{"compound": "WS3", "space_group": "Pm-3m", "method": "PET-OMat-S (machine-learned potential)", "remark": "doubtful: it includes the strain energy of another functional's geometry", "energy relative to the P4/nmm structure [meV/atom]": 67.64}